DFT results

Cu4Ge2Se3S3 (Pmm2, no. 25), Pmm2 atomic arrangement with 50% mixed pairs
functional: HSE06 hybrid DFT
remark: doubtful: it includes the strain energy of another functional's geometry
energy relative to the Pmm2 order with 56% unlike pairs: 106.9 meV/atom